Simulation summary

Formula; Symmetry; System; Method; Average volume per atom [A^3/atom]
AsBa₄Te₃; Pm3̄m; -; PET-MAD-S 1.6 (machine-learned potential); 42.2
WCrSi4C6; P3m1; +2.4% biaxial strain in the (0001) plane; PBEsol; 11.3
Al₄CeGa₂Ir; P4/mmm; -; r2SCAN; 18.3
EuGa₃Os; Pm3̄m; -; PBE+U; 18.9